RuOI₂ (space group Immm) by optB88-vdW -> lowest optical phonon at the zone centre (negative if imaginary) 63.68 cm⁻¹